First-principles data

## single Ti adatom on 1.5% biaxially tensile-strained Cu(111)
r2SCAN+rVV10 results
nearest-neighbor Cu distance at the lowest-energy site: 2.47 Å
elevation above the unadsorbed surface's outermost atom at the energetically lowest site: 1.90 Å
Bader charge q in the most favorable site: 0.96 e
absolute value of the Hirshfeld-projected spin moment on the adatom, most stable site: 1.89 Bohr magnetons

## dissociative ionization of gaseous TiCl by electron impact to give Ti + Cl⁺ + 2 e⁻
B2GP-PLYP-D3(BJ)//ωB97X-D3(BJ) results
remark: not checked against measurements; a ground state's spin is unsure
reaction threshold energy from thermochemistry at 0 K: 17.16 eV

## beta-Si3N4 (P6_3/m, #176), C–C defect pair (C_N–C_N), charge state 0, at the N site with 3 Si neighbors at 1.73 Å
r2SCAN results
remark: such values missed their lab check
initial-state N 1s core-level shift (CLS) in binding energy vs. pristine bulk, mean over 3 atoms 2.6 Å from the defect centre: -0.35 eV
initial-state N 1s core-level shift (CLS) in binding energy vs. pristine bulk, mean over 5 atoms 3.2 Å from the defect centre: -0.11 eV

## gas-phase dissociative electron attachment e⁻ + 1-C4F8 → CF2CFCF2CF2 + F⁻, parent molecule: octafluoro-1-butene
ωB97M-V//ωB97X-D3(BJ) results
remark: not checked against measurements
reaction threshold energy from thermochemistry at 0 K: 2.04 eV

## 4H-SiC (P6_3mc, #186), B–H defect pair (B_Si–H_i), 4H polytype, charge -1, spin 1/2, on the hexagonal site of Si, about C3v symmetry, nucleus: H with 1 C at 1.09 Å, part of the defect, 1.71 Å from the atom with the most spin
HSE06 results
¹H isotropic hyperfine coupling constant: -13.7 MHz
¹H anisotropic hyperfine constant b (A∥ = a + 2b): 10.7 MHz
Voronoi spin population of the atom: 0.033 electrons
l = 0 projected spin population in the atom's PAW sphere: -0.003 electrons
PAW-sphere p spin population of the atom: 0.005 electrons

## dimerized Si(100)-(2×1) with one terminal Si-H bond per dimer atom, etch step (*Si)2(*SiH)SiF + HF(g) → (*Si)2SiF2 + *SiH2 (HF breaking the Si-Si dimer bond; doped with As; As in place of a subsurface Si, two bonds from the site), 1.18 nm² slab model
r2SCAN+rVV10 results
remark: a state is metallic, and so sensitive to the k-mesh
Si-F distance at the transition state (a bond that the reaction forms): 2.00 Å
Si-H distance at the transition state (a bond that the reaction forms): 2.01 Å
scissile F–H bond length in the transition structure: 1.03 Å
TS bond distance of the Si–Si bond cleaved in the reaction: 2.90 Å
lower bound on the magnitude of the TS imaginary frequency: 385 1/cm

## SiH(NMe2)3 adsorbed on amorphous Al2O3 with 7.2 F per nm², molecular adsorbate, areal density 0.90 nm⁻²
r2SCAN+rVV10 results
remark: not checked against measurements; one small patch, and a learned potential made the glass; the surface is metastable, as it has a lower form
adsorption energy, negative when adsorption is favourable: -1.90 eV

## InGaZnO4 (amorphous, low density, 5.53 g/cm³), O atom (bonded to 1 Ga and 3 Zn; to 1 Ga and 2 Zn without the defect; 2.78 Å from the defect) at an O vacancy (charge +2; the missing O was bonded to 1 In and 3 Zn; nearest metals Zn at 2.1 Å, In at 2.2 Å, Zn at 2.7 Å, Zn at 2.8 Å and Ga at 3.3 Å)
LAK on r2SCAN geometries results
remark: such values missed their lab check; a learned potential made the glass
¹⁷O quadrupole coupling C_Q (eQV_zz/h): 2.43 MHz

## O-site F in amorphous In-Zn mixed oxide ([In]:[Zn] = 1:1), at the oxygen position bound to zinc at 1.97, 1.98 and 2.02 Å and to indium at 2.21 Å before defect formation
DD-PBE0 results
remark: a learned potential made the glass; not checked against measurements; one site in one model
O-vacancy filling reaction energy vs. ½F2 (q_empty = 0, q_filled = +1, E_F at CBM, favorable below zero): -5.04 eV
O-vacancy filling reaction energy vs. ½F2 (q_empty = +2, q_filled = +1, E_F at CBM, favorable below zero): -4.70 eV

## gaseous ScCp2(CF3)
PBE0-D3(BJ) results
dipole moment of the molecule, μ: 2.99 D
energy of the highest-lying occupied molecular orbital: -6.92 eV
calculated energy difference between the LUMO and the HOMO: 5.38 eV
ZPE: 476.5 kJ/mol
molar entropy under standard conditions of pressure, 298 K: 499 J/(mol K)
calculated harmonic wavenumber of the strongest IR absorption band: 814 1/cm

## C2/m β-Ga2O3 as a free-standing (100) film of 6 cation layers, orientation referred to a 12.2 Å × 3.0 Å × 5.8 Å cell, 2×1 periodic cell, after adsorption of 1 NH3 per 35 Å² on each face
r2SCAN+rVV10 results
remark: not checked against measurements
average net cation charge from Bader analysis in cation layer 1 from the surface, mean of both surfaces: 1.92 e
average net cation charge from Bader analysis in cation layer 2 from the surface, mean of both surfaces: 1.96 e
average net cation charge from Bader analysis in cation layer 3 from the surface, mean of both surfaces: 1.96 e

## amorphous phase of In-Ga-Zn-O with 2:1:1 cation stoichiometry, O atom (bonded to 2 In and 1 Zn; 3.77 Å from the defect) at interstitial H (charge +1; as a hydroxyl; nearest metals Zn at 2.3 Å, In at 2.6 Å, In at 2.7 Å, In at 2.9 Å and In at 2.9 Å)
r2SCAN results
remark: not checked against measurements; a learned potential made the glass; without the cell's charged background, about 0.2 eV higher per unit of positive charge; with the core hole its sign may differ
initial-state O 1s core-level binding energy shift relative to the O average in the defect-free film: 0.18 eV
ΔE_B(O 1s, initial state) with respect to the same site in the defect-free cell: -0.13 eV

## amorphous HfO2 surface with an OH density of 6.7 nm⁻², reaction [C4H9S]* + HfCl4 → Cl* + [C4H9S]HfCl3 at a full inhibitor layer of butanethiol (bound by BuSH + OH* → C4H9S* + H2O; 3.3 per nm²), lateral cell area 1.19 nm², under 10 Pa of gas
transition-state theory on r2SCAN+rVV10 results
remark: not checked against measurements; from a constrained structure, not a true saddle; one patch of a glass that a learned potential made; the products lie above the transition state; with estimated vibrations
log₁₀ of the net reaction rate per surface site (s⁻¹) at 150 °C, side reactions ignored: -0.9
log₁₀ of the net reaction rate per surface site (s⁻¹) at 250 °C, side reactions ignored: 1.9
log₁₀ of the net reaction rate per surface site (s⁻¹) at 350 °C, side reactions ignored: 1.8

## amorphous phase of In-Ga-Zn-O with 4:2:3 cation stoichiometry, O atom (bonded to 3 In and 1 Ga at 1.99 to 2.21 Å), undefected host, quenched structure no. 4
r2SCAN with semicore states results
remark: such values missed their lab check; a learned potential made the glass
¹⁷O quadrupole coupling C_Q (eQV_zz/h): 2.01 MHz

## Ca-Si co-doped wurtzite AlN with 8.33% Ca and 8.33% Si on the cation sites, (0001) layer biaxially strained by +3%, one Al40Ca4Si4N48 quasirandom cell, no configurational averaging
LDA results
remark: not checked against measurements
basal-plane static dielectric constant at fixed strain: 9.39
ε_33^S (static): 11.02

## Ru(C2H4)(CO)3 → Ru(C2H4)(CO)2 + CO (gas phase)
r2SCAN-D4//ωB97X-D3(BJ) results
remark: not checked against measurements
dissociation energy at 0 K: 1.78 eV

## SiMe3Cl adsorbed on fluorinated bixbyite Y2O3(111), with 3.1 bridging F per nm², coverage 0.52 per nm², reacted: split into SiC3H9 (on O) and Cl (on Y), 1 Si-Cl bond opened
HSE06-D3//r2SCAN+rVV10 results
remark: not checked against measurements; other products may be lower
ΔE_ads, reactive, from the gas phase (exothermic < 0): -2.29 eV

## fluorinated MgO(111), with 13.1 bridging F per nm², Cl atom (bonded to Al; one of 3 alike) of intact adsorbed AlCl3, surface coverage 1.09 nm⁻²
PBEsol ΔSCF on r2SCAN+rVV10 geometries results
remark: not checked against measurements
Cl 2p3/2 binding energy minus that of Cl bonded to Al in gaseous AlCl3: -2.04 eV

## unimolecular decomposition TaOF3⁻ → O⁻ + TaF3 in vacuum
ωB97M-V//ωB97X-D3(BJ) results
remark: not checked against measurements
dissociation energy at 0 K: 7.26 eV

## gas-phase reaction Ge(allyl)2 → Ge(allyl) + allyl
PBE0-D3(BJ) results
d_min(Ge-C) to the leaving ligand in the reactant: 2.054 Å
longest Ge–C distance to the leaving group in the reactant: 3.971 Å
overall Wiberg-Mayer bond order between the leaving ligand and the rest of the complex: 0.90
compliance-based force constant of the bond that breaks: 163 N/m
atoms-in-molecules (AIM) charge on the leaving ligand in the reactant: -0.42 e
non-ZPE-corrected dissociation energy to fragments in their unrelaxed geometries: 266 kJ/mol

## reaction Si2Cl6* → 2 SiCl3* on Si-terminated C54-TiSi2(111)
RPBE//rev-vdW-DF2 results
remark: only an estimate, as no saddle converged; the reactant is unbound in this method, so this means little
barrier height from the adsorbed reactant to the transition state: 1.53 eV

## bcc-Mo(110)/B/bcc-Mo(110) with an interfacial B areal density of 7.1 nm⁻², bottom-to-top order, close-packed directions parallel
PBEsol results
remark: the same calculation in r2SCAN missed its lab check; an idealized interface
minimum work of separation: 5.78 J/m^2

## In-site-doped InP (F-43m) with 7.3×10²⁰ Sn atoms per cm³ (3.7% of that sublattice), non-SOC calculation, ordered array of charge-neutral dopants, undoped r2SCAN+rVV10 cell parameters
r2SCAN results
remark: not checked against measurements
Fermi level position above the conduction band edge of the undoped host in the rigid-band approximation (RBA) at the same electron count: 0.949 eV
Fermi-level DOS of the undoped crystal in the rigid-band approximation (RBA) at the same electron density n: 4.5e+21 per eV per cm³

## gaseous MePO3H2, name: methylphosphonic acid
ωB97X-D3(BJ) results
r(C–H): 1.090 Å
distance between C and P: 1.784 Å
minimum bond length d_min(P–O): 1.468 Å
longest P–O bond length: 1.603 Å
r(O–H): 0.964 Å